{"compound": "fluorinated m-HfO2(001) with 7.6 bridging F/nm²", "system": "surface Hf atom (bonded to 5 O and 2 F, and to O of the adsorbate; 1.4 Å below the adsorbate-free surface's top heavy atom) beside adsorbed atomic O, θ = 0.95 nm⁻²", "method": "r²SCAN ΔSCF on r²SCAN+rVV10 geometries", "remark": "its lab check passed, but had no case like this; one of several forms of this termination; the surface is metastable, as it has a lower form; its calibration, in a metal, may not carry over; less sure for a transition metal in a compound", "Hf 4f7/2 core ionization energy (relative to the vacuum level of the surface with no adsorbate, calibrated using one experimental peak) [eV]": 23.02}